Computed values

harmonic transition-state theory on optB88-vdW//rev-vdW-DF2 run on Al(C2H5)3* + Ti(CH3)Cl3* → Al(C2H5)3Cl* + Ti(CH3)Cl2* on Al3Ti(110) (Al termination) (remark: the same calculation in rev-vdW-DF2 missed its lab check on barriers; the path's real top is probably higher; only an estimate, as no saddle converged; a reactant or product has no intact minimum) finished: log10 of the site-normalized backward rate constant in s⁻¹ at unit coverages, 300 °C = 6.8
B2GP-PLYP-D3(BJ)//ωB97X-D3(BJ) run on the gas-phase ion-pair formation e⁻ + SiF(NMe2)3 → SiF(NMe2)2⁻ + NMe2⁺ (rearranged) + e⁻ (remark: not checked against measurements) finished: thermodynamic threshold energy at 0 K = 8.84 eV
rev-vdW-DF2 with HSE06 band edges run on InAlP2 (P-4m2), Ta_{Al} center, using elemental reference phases for the atomic chemical potentials (remark: not checked against measurements) finished: ΔH_f (E_F = E_VBM + E_g/2) = 2.56 eV, defect charge state q (E_F at midgap) = 1 e
HSE06 hybrid DFT run on trivalent silicon defect bonded to three carbon atoms near the interface of SiO2 on the polar faces of 4H-SiC, 0.8 Å into the 4H-SiC from interface 1, the Si face, (0001), of 4H-SiC against SiO2, total charge 0, reaction: Si-F → bare Si + F in a nearby bond (remark: one path at one site in one model; the bonds that change differ from those named; not checked against measurements) finished: forward activation energy = 1.93 eV, reverse activation energy = 0.32 eV, ΔE = E_final − E_initial = 1.61 eV
r2SCAN meta-GGA run on hexagonal lanthanum oxide, N_{O}–N_{O}, charge +4, at a 4-fold site of O, Ci but nearly C2h symmetry, local vibrational mode: the only one, mainly a stretch of N-N (remark: its lab check passed, but had no case like this) finished: Δω_harm (¹⁴N → ¹⁵N at both defect N sites) = -76.1 1/cm
r2SCAN with a full core hole run on a-In-Ga-O (cation ratio In:Ga = 1:1), O atom (neighbours Ga at 1.87 Å (which has 5 O), In at 2.09 Å (5 O), In at 2.12 Å (5 O); 2.28 Å from the defect) at an O vacancy (charge +2; the missing O was bonded to 2 In and 2 Ga; nearest metals Ga at 2.0 Å, Ga at 2.1 Å, In at 2.4 Å, In at 2.5 Å and Ga at 3.2 Å), 1 eV line broadening, absolute energy scale set by the measured peak of ZnO (remark: such values missed their lab check; a learned potential made the glass) finished: O K-edge absorption onset at a cross section of 0.25 Mb = 531.74 eV, O K-edge XAS centroid (528–548 eV) = 538.28 eV, 1st peak energy in O K-XANES (of 2 peaks) = 533.7 eV, O K-edge photoabsorption peak location (no. 2 of 2) = 539.7 eV
r2SCAN meta-GGA run on amorphous indium gallium zinc oxide with an atomic ratio of In:Ga:Zn = 3:1:2, O atom (bonded to 1 In and 3 Zn; 3.04 Å from the defect) at an O vacancy holding one H (charge +1; as H on metal; the missing O was bonded to 1 In and 2 Zn; nearest metals Zn at 1.9 Å, Zn at 2.0 Å, In at 2.1 Å, In at 3.3 Å and Ga at 3.4 Å) (remark: such values missed their lab check; a learned potential made the glass) finished: C_Q(¹⁷O) = 2.90 MHz, EFG asymmetry parameter η = 0.68
r2SCAN meta-GGA run on an extra Al atom in amorphous Ge2As3Se5, charge +1, mean over cells (remark: not checked against measurements; a learned potential made the glass; a saddle is unconfirmed; the guest binds to a flaw of the glass in some cells; a lower path may be missing) finished: barrier to diffuse 10 Å from its lowest-energy site = 2.64 eV